Computed values

As measured, NpOs2 (Fd-3m) has a band gap of 0 eV (a metal, no gap).
Task: estimate the DFT (PBE) result for NpOs2 (Fd-3m).
Answer: calculated band gap 0.0 eV

Q: What does DFT (PBE) give for NbVS2 (P-3m1)?
A: The atomic volume is 15 Å^3/atom.

Task: estimate the DFT (r2SCAN) result for Fe4Co2B3 (I4/mcm).
Answer: magnetization M 1.3 μ_B/atom

Task: estimate the DFT (PBE) result for CsB2F7 (P21212).
Answer: enthalpy of formation -2.9 eV atom⁻¹

Task: estimate the hybrid DFT (HSE06) result for Pt3BrCl5 (C2/m).
Answer: calculated band gap 2.8 eV

Task: estimate the r2SCAN+rVV10 result for brownmillerite-type Sr2MnGaO5.
Answer: calculated band gap 1.2 eV

Q: What does DFT (r2SCAN) give for BeAlBO4 (I212121)?
A: The theoretical density is 3.34 g cm⁻³, the decomposition energy (negative if stable) is 122 meV/atom and the E_coh per atom is 6.41 eV atom⁻¹.

Q: What does DFT (r2SCAN) give for YNi3B (Imma)?
A: The atomic volume is 13 Å^3/atom.